At the r2SCAN+rVV10 level, the removal of one surface atom as IrF2(g) on clean Ir(100) surface after uptake of 27.2 F atoms/nm² (periodic surface cell, 1.18 nm² in area) (remark: not checked against measurements; a rebuilt layer, which a real surface needn't reach; an upper bound) shows a lowest removal energy found among the sites, with any ligands supplied by the surface of 3.36 eV.
At the rev-vdW-DF2 level, subsurface interstitial P under the Ti(0001) surface (1.9 P atoms/nm², most stable site 2.15 to 4.3 Å deep) (remark: this method missed its lab check on pure metals; magnetic, but relaxed without spin; a whole plane shifted sideways, so it may depend on the slab's size) shows an E<sub>abs</sub>(P) vs. PH<sub>3</sub>(g) − 3/2 H<sub>2</sub>(g) (exothermic if < 0) of -1.80 eV and a ΔE vs. P(ads) of 0.53 eV.
According to r2SCAN, a defect pair of F incorporated on the C sublattice and Ge incorporated on the Si sublattice (F<sub>C</sub>–Ge<sub>Si</sub>) in 4H-CSi (4H polytype, charge -1, on the C site with 4 Si at 1.88 to 1.90 Å and the Si site with 4 C at 1.88 to 1.89 Å, atom: Si with 3 C at 1.85 Å and 3 Si at 2.50 to 2.52 Å, 2.5 Å from the defect) has a net Bader charge on Si in the ground state of 1.95 e and a Bader charge difference Δq of Si (defective minus pristine crystal) of -0.81 e.
At the LAK ΔSCF on r2SCAN geometries level, an In atom (neighbours O at 2.03, 2.12, 2.18, 2.24 and 2.26 Å; nearest metal In at 3.08 Å; 3.99 Å from the defect) at an O vacancy (charge +2; the missing O was bonded to 3 In and 1 Zn; nearest metals Zn at 2.1 Å, In at 2.4 Å, In at 2.5 Å, In at 3.0 Å and Zn at 3.7 Å) in amorphous indium zinc oxide with an atomic In:Zn ratio of 2:1 (remark: not checked against measurements; a learned potential made the glass; includes a lasting rearrangement of the glass; without the cell's charged background, about 0.2 eV higher per unit of positive charge) shows an In 3d core-level binding energy shift relative to the In average in the defect-free film of 0.13 eV.